Calculated properties

Compound; System; Theory; Length of the Cu–Cu bond that lengthens most under the load, at 0% strain [Å]; Largest void radius at 0% strain (measured to the nearest nucleus) [Å]
Σ59 (553)[1-10] symmetric tilt grain boundary in fcc Cu; uniaxially strained along the GB normal at 0 K with no lateral relaxation, 50-site bicrystal, minimum width 2.5 Å, GB spacing 12 Å, kinetic-energy cutoff 450 eV, strain from the length of the clean bicrystal; r²SCAN; 2.59; 2.0